Computed values

r2SCAN+rVV10 predicts that a 2D form of molybdenum ditelluride (MoTe2) in P-6m2, hexagonal (3L) (remark: doubtful) has an electron effective mass m* of 0.60 m_e.

TASK predicts that ordered FrLiZn0.5Hg0.5Se2 in C222, orthorhombic has an electron effective mass m* of 0.27 m_e.

r²SCAN gives Ag2CdS2SeSnTe in Cm, monoclinic (remark: doubtful: the gap is so narrow that the bands may be inverted) an electron effective mass m* of 0.07 m_e.

vdW-DF2 gives ordered Sr0.75Ca0.25S in P4/mmm, tetragonal (remark: doubtful) an electron effective mass m* of 0.44 m_e.

HSEsol gives Sb6Se2Te7 in Cm, monoclinic an electron effective mass m* of 0.12 m_e.

r²SCAN predicts that Pb3SSe3Sn in Cm, monoclinic has an electron effective mass m* of 0.20 m_e.

r²SCAN predicts that FGaS in Pnnm, orthorhombic has an electron effective mass m* of 0.36 m_e.

GGA-PBEsol gives AuNa2Rb3Sb2 in R-3m, rhombohedral an electron effective mass m* of 0.17 m_e.

mBEEF predicts that ordered AlSb0.375P0.625 in C2, monoclinic has an electron effective mass m* of 0.43 m_e.

HISS gives a 2D form of BiSbSnTe4 in P2/m, monoclinic (2L) an electron effective mass m* of 0.11 m_e.

HSEsol gives HfS9SeSn4 in Cm, monoclinic (remark: doubtful) an electron effective mass m* of 0.77 m_e.

BEEF-vdW gives MnZnGa4O8 in F-43m an electron effective mass m* of 0.21 m_e.

r2SCAN+D4 gives Ga2Se5 in C2/m an electron effective mass m* of 0.24 m_e.

rev-vdW-DF2 gives a 2D form of ordered WS1.5Te0.5 in C2/m, monoclinic (1L) (remark: doubtful) an electron effective mass m* of 0.49 m_e.

r²SCAN predicts that Bi2CsNiRb in Cmcm, orthorhombic (remark: doubtful: the gap is so narrow that the bands may be inverted) has an electron effective mass m* of 0.31 m_e.

r²SCAN gives Ag2GeIn2O6 in C2/m, monoclinic an electron effective mass m* of 0.39 m_e.